Calculated properties

ordered In0.5Al0.5Sb (11-20) surface (space group R3m), 9.0 Å thick film by PBEsol -> electron affinity 4.04 eV
Ga5P3As2 (space group Imm2), (100) surface, 7.8 Å film by LDA+SOC -> electron affinity 4.32 eV
YScAl2N4 (yttrium scandium aluminum nitride) (space group R3m), (11-20)-oriented surface, 4.7 Å thick film by PBEsol (remark: doubtful: the cell isn't fully relaxed) -> electron affinity 2.65 eV
Cs4PtO4 (cesium platinum oxide), slab cut parallel to the (010) plane, thickness ≈ 13 Å, indices referred to the ordered cell, Se substituted for the outermost O by r2SCAN -> electron affinity 3.89 eV
ordered Cd0.6Zn0.4S0.6Te0.4 (010) surface (space group Cm), 4.2 Å thick film by r2SCAN -> electron affinity 3.30 eV
MgCrO3 (magnesium chromium oxide) (space group R-3), (0001)-oriented surface, 9.1 Å thick film by HSE06 (remark: doubtful) -> electron affinity 7.19 eV
ordered Hg0.5Mg0.5Te (11-20) surface (space group R3m), 6.9 Å thick film by WC -> electron affinity 3.73 eV
IrSF, freestanding sheet by HSE12s (remark: doubtful) -> electron affinity 3.64 eV